1. triclinic C₅H₄N₂O₃S₂ (P1̄, no. 2), biaxially strained by -3.6% in the (001) plane: CAM-B3LYP calculated smallest direct gap 6.092 eV
2. tetragonal Zr₂N₂O (I4/mmm, no. 139), +3% biaxial (100) strain at constant perpendicular cell length: LDA calculated smallest direct gap 1.790 eV
3. AlGa4NP4 (R3m), on the lattice of AlGa4NAs4: MS1 calculated smallest direct gap 0.333 eV
4. monoclinic C₃₀H₁₈ (C2/c, no. 15), at a pressure of 4 GPa: rVV10 calculated smallest direct gap 0.896 eV
5. rhombohedral KB₂AsO₆ (R3̄, no. 148): LDA calculated smallest direct gap 4.067 eV
6. LiLa2NbO6 (P21/c), +1% uniaxial strain along [001]: HSE06 calculated smallest direct gap 5.165 eV
7. monoclinic lanthanum tantalum niobium oxide (La₂TaNbO₈) (C2, no. 5), +1.6% biaxial (100) strain at constant perpendicular cell length: PBE0 calculated smallest direct gap 6.355 eV
8. monoclinic barium cadmium titanium selenide (BaCdTiSe₄) (P2₁/m, no. 11), +2% biaxial (100) strain at constant perpendicular cell length: PBEsol calculated smallest direct gap 1.417 eV